First-principles data

1. hexagonal YScPt₄Al₂ intermetallic [P6̄m2], Ni_Al center, 1/8 substitution: AM05 density of states within about 0.4 eV of the Fermi level 0.529 states/eV per atom
2. triclinic Ag₃As₂O₈ [P1̄], V_O⁰ center (site 4 of 4), 26-site supercell: PBEsol density of states within about 0.4 eV of the Fermi level 0.321 states/eV per atom
3. orthorhombic TiWSi (titanium tungsten silicide) [Pnma]: r2SCAN density of states within about 0.4 eV of the Fermi level 0.431 states/eV per atom
4. TiNb3Co8 [P3m1], neutral Co vacancy (site 2 of 4), 36-atom cell: PBEsol density of states within about 0.4 eV of the Fermi level 1.461 states/eV per atom, spin polarisation near the Fermi level -10.11 %, net spin moment of the cell 9.74 μB, largest spin moment on one atom 0.871 μB
5. rhombohedral PtAu₁₁Zn₄ intermetallic [R3m]: HSEsol (remark: doubtful) density of states within about 0.4 eV of the Fermi level 0.296 states/eV per atom
6. rhombohedral Sc₃ZrCo₈ intermetallic [R3m], V_Sc⁰ center (next to 12 Co, 3 Sc and 1 Zr), 36-site supercell: r2SCAN (remark: doubtful: the cells may be in different spin or electronic states, so their differences needn't come from the stated change) density of states within about 0.4 eV of the Fermi level 0.829 states/eV per atom
7. triclinic Hf₂Zr₂C₃ (hafnium zirconium carbide) [P1̄]: r2SCAN+rVV10 density of states within about 0.4 eV of the Fermi level 0.315 states/eV per atom
8. tetragonal ordered TiMn₄Al₀.₅Ga₀.₅ [P4̄m2]: r2SCAN density of states within about 0.4 eV of the Fermi level 1.159 states/eV per atom, energy of mixing from TiMn4Al and TiMn4Ga in the F-43m structure -0.646 meV/atom